Within GAM, Ga$_4$PNAs$_2$ in No. 6 is found to have an energy of mixing ΔE$_{mix}$ (reference states: Ga$_2$NAs and Ga$_2$PAs, both in space group Pmc21) of 40.07 meV/atom.